{"compound": "AgIn0.233Sc0.767O2", "space_group": "R-3m", "system": "random alloy", "method": "DFT-r2SCAN", "volume [Å³/atom]": 14}
{"compound": "PtIn6Ge2O9", "space_group": "Fm-3m", "system": "O vacancy, site 4b at 0.5 0.5 0.5", "method": "r2SCAN with HSE06 band edges", "remark": "further charges may be stable", "zero phonon line (hole capture at charge +1) [eV]": 1.67, "relaxation energy (hole capture at charge +1) [eV]": 0.43, "mean phonon energy (hole capture at charge +1) [meV]": 61, "lower bound on the Huang Rhys factor (hole capture at charge +1)": 7.0, "classical barrier to nonradiative capture (hole capture at charge +1) [eV]": 0.89, "emission peak if radiative (hole capture at charge +1) [eV]": 1.24}
{"compound": "AlN", "system": "interstitial Fe (Fe_i) diffusion, net charge 0, unpaired electrons: 2", "method": "DFT-r2SCAN", "remark": "2 of the search's elastic bands or relaxations gave no result, which could hide a lower path", "migration barrier (within the (0 0 1) plane) [eV]": 1.08, "upper bound on the migration barrier (in all three dimensions) [eV]": 2.14}
{"compound": "ordered Mg0.5Cd0.5Te(10-1) surface", "space_group": "No. 6", "system": "a half-occupied layer of Cd termination above Te, from the bulk band edges", "method": "r2SCAN+rVV10", "electron affinity [eV]": 3.5}
{"compound": "Ge(Se0.375S0.625)2", "space_group": "No. 122", "system": "random-alloy phase", "method": "DFT-HSE06", "calculated band gap [eV]": 2.8}
{"compound": "SbB2O4F(11-20) surface", "space_group": "No. 145", "system": "F (out of OF) termination above B (out of SbB2), O, Sb, a half-occupied layer of O and O, from the bulk band edges", "method": "DFT-HSE06", "electron affinity [eV]": 2.4}
{"compound": "ordered Hf0.5Zr0.5O2", "space_group": "No. 7", "system": "substitutional Si impurity at the Hf site, ordered alloy", "method": "DFT-HSE06", "remark": "shallow levels aren't counted", "highest stable charge [e]": 1}
{"compound": "c-In2O3", "system": "defect pair of a substitutional Mo impurity at the In site and an In vacancy", "method": "DFT-r2SCAN", "remark": "the host may rearrange around Mo_In–v_In(+3)", "metastable transition level above valence band (+3/+2) [eV]": 0.58}
{"compound": "SrZn2P2(10-11) surface", "space_group": "No. 164", "system": "Zn termination above P, from the bulk band edges", "method": "DFT-HSE06", "electron affinity [eV]": 2.4}
{"compound": "In2GaF5", "space_group": "No. 15", "system": "substitutional O impurity at the F site, Wyckoff 4e, fractional coordinates (0, 0.84, 0.25), defect formation energy minimized over allowed chemical potentials", "method": "r2SCAN+rVV10 with HSE06 band edges", "remark": "further charges may be stable", "formation energy with Fermi level at valence band top (charge +1) [eV]": -0.09, "formation energy with Fermi level at valence band top (charge 0) [eV]": 0.89, "formation energy with Fermi level at valence band top (charge -1) [eV]": 1.72}
{"compound": "Ge(TeO3)2(001) surface", "space_group": "No. 14", "system": "a half-occupied layer of O termination above a half-occupied layer of Ge, a half-occupied layer of O and O", "method": "DFT-r2SCAN", "outer atoms move out from slab middle (O) [Å]": -0.13}
{"compound": "C2H3CuN4S", "space_group": "P21/c", "system": "(100) surface, ending in H (out of CH) over C (out of CH) and 2 H", "method": "r2SCAN+rVV10", "cleavage energy [meV/Å²]": 21.8, "tensile surface stress averaged over directions [N/m]": 0.2}